Computed values

crystal & space group & case & method & mean atomic volume [Å³ per atom] \\
\hline
Cu2SrSnSe4 & I-42m & at 2 GPa & r²SCAN & 24 \\